Simulation summary

Compound; Space group; System; Method; Average volume per atom [Å³/atom]
InGa3N3Sb; Pmm2, no. 25; [100] axis strained uniaxially by -0.8%; MACE-MPA-0 (machine-learned potential); 15.9